Computed values

compound & symmetry & case & functional & remark & electron affinity [eV] \\
\hline
FrCuO & Cmcm & (100) facet, slab thickness = 6.1 Å & r2SCAN+D4 & - & 1.0 \\
CsNa₂Bi & Fm3̄m & (110) facet, slab thickness = 11.5 Å & HSE06 & - & 2.0 \\
Rb₂ZrBr₆ & - & (111) thin film, ≈12-Å-thick layer with the outermost Rb substituted by Tl, indices in the ordered crystal's lattice basis & r²SCAN & - & 4.0 \\
Y2CI2 & P-3m1 & sheet, 1 layer & optB86b-vdW & - & 4.7 \\
Rb₂CdZn₂S₄ & C2/m & (010) facet, slab thickness = 5.8 Å & PBEsol & - & 3.2 \\
Sn₂TeSe₆ & - & atomically thin sheet & HLE17 & - & 6.2 \\
BaCu2Se2 & P-3m1 & (11-20) surface, 4.2 Å film & PBEsol & - & 2.3 \\
Ag₂PdSnF₈ & P1̄ & (110) facet, slab thickness = 7.5 Å & HSEsol & - & 5.0 \\
CaMgGe & Pnma & (100) facet, slab thickness = 11.1 Å & HSE06 & - & 1.8 \\
BiSO3F & P21/m & (010) surface, 14.2 Å film & LDA & - & 3.6 \\
Ga₅N₂P₂As & Imm2 & (100) facet, slab thickness = 7.3 Å & GAM & - & 4.1 \\
CeY₃S₆ & P2₁/m & (010) facet, slab thickness = 5.9 Å & HSE06 & doubtful: this k-mesh is coarse for a metal & 3.3 \\